Simulation summary

| formula | symmetry | functional | energy of formation [eV per atom] |
|---|---|---|---|
| N6Sc5Y | Pmmm, #47 | GGA-PBEsol | -2.02 |